Simulation summary

At the PBEsol level, a (001) slab of tetragonal SnNb₂ in I4/mmm, no. 139 (4.5 Å thick film) shows a work function of 3.57 eV.
At the LDA level, a film with its surfaces parallel to the (110) planes of InPd₂Zr (thickness ≈ 7 Å, Ga substituted for the outermost In) shows a work function of 4.19 eV.
According to r²SCAN+SOC, a (110) slab of monoclinic Sc₄Te₄Se in C2/m, no. 12 (11.3 Å thick film) has a work function of 3.72 eV.
According to optB88-vdW, the (11-20) surface of PbSnSe2 in R-3m (6.4 Å film) has a work function of 4.31 eV.